When substitutional F_N in the TiN(001)-electrode/a-HfO₂/TiN(001)-electrode stack (in the electrode's outer plane at interface 1, at a site bonded to 5 Ti, 8.6×10¹³ per cm²) is calculated with HSE06 (remark: one site in one model; only its sign was checked against measurements), the change in electron barrier height, ΔΦ_B,n (positive = higher EWF) is -0.07 eV. We ran LAK on a Ti vacancy in a stack of amorphous HfO2 and amorphous SiO2 between TiN(001) electrodes with 1.7 more O per nm² (4.2 Å inside the electrode from interface 1 (with the amorphous HfO2), at a site bonded to 6 N, 8.6×10¹³ per cm²) (remark: one site in one model; only its sign was checked against measurements) and found that its change in electron barrier height, ΔΦ_B,n (positive = higher EWF) is -0.03 eV.